First-principles data

LAK predicts that orthorhombic Ca2Si has a magnetization M of 0.00 Bohr magnetons per atom.
r²SCAN gives Hf4ZnC2N (space group R-3m) a magnetization M of 0.00 Bohr magnetons per atom.
r2SCAN+rVV10 predicts that HfSnCl6 (space group P-31c) has a magnetization M of 0.00 Bohr magnetons per atom.
GGA-PBE gives ThCr2Si2-type ScCo2Si2 a magnetization M of 0.00 Bohr magnetons per atom.
PBE0 predicts that SrThF6 (space group P-6m2) has a magnetization M of 0.00 Bohr magnetons per atom.
r2SCAN+rVV10 predicts that Cr2OBr2 (space group Fddd) has a magnetization M of 0.00 Bohr magnetons per atom.
HSE06 predicts that BaCaLu2O5 (space group Cmcm) has a magnetization M of 0.00 Bohr magnetons per atom.
r²SCAN predicts that YInZrO5 (space group Cc) has a magnetization M of 0.00 Bohr magnetons per atom.
r²SCAN gives TiFeCo4Ge2 (space group P4/mmm) a magnetization M of 1.00 Bohr magnetons per atom.
GGA-PBEsol predicts that Li4YbAs2 (space group R-3m) (remark: the magnetic order is undecided) has a magnetization M of 0.01 Bohr magnetons per atom.
GGA-PBE gives Cs4AgBi (space group I4_1/amd) a magnetization M of 0.00 Bohr magnetons per atom.
r²SCAN gives CuInP2Se6 (space group P31c) a magnetization M of 0.00 Bohr magnetons per atom.
GGA-PBE predicts that ScVIr2 (space group I4/mmm) has a magnetization M of 0.00 Bohr magnetons per atom.
r2SCAN+U predicts that MgCo(TeO3)2 (space group Pmc21) has a magnetization M of 0.00 Bohr magnetons per atom.
r2SCAN+rVV10 predicts that Ra2MgMoO6 (space group P63mc) has a magnetization M of 0.00 Bohr magnetons per atom.
r²SCAN predicts that YMgAl (space group F-43m) has a magnetization M of 0.00 Bohr magnetons per atom.
HSE06 predicts that Cr2O5 (space group C2/m) has a magnetization M of 0.00 Bohr magnetons per atom.
r²SCAN predicts that Fe2In2O5(OH)2 (space group P-3m1) has a magnetization M of 0.00 Bohr magnetons per atom.
r2SCAN+U predicts that RbNiPdF5 (space group Pmmm) has a magnetization M of 0.00 Bohr magnetons per atom.
GGA-PBE predicts that Ba2LaVO6 (space group Cmc2_1) has a magnetization M of 0.00 Bohr magnetons per atom.
r²SCAN predicts that WMoRe2B2 (space group Fmm2) has a magnetization M of 0.00 Bohr magnetons per atom.
r2SCAN+rVV10 predicts that junitoite (CaZn2Si2O7·H2O) has a magnetization M of 0.00 Bohr magnetons per atom.
r2SCAN+U+rVV10 predicts that Cs2VCl6 (space group I4/mmm) (remark: the magnetic order is undecided) has a magnetization M of 0.11 Bohr magnetons per atom.
r2SCAN+U+rVV10 predicts that Rb3FeCl5 (space group I422) (remark: the magnetic order is undecided) has a magnetization M of 0.00 Bohr magnetons per atom.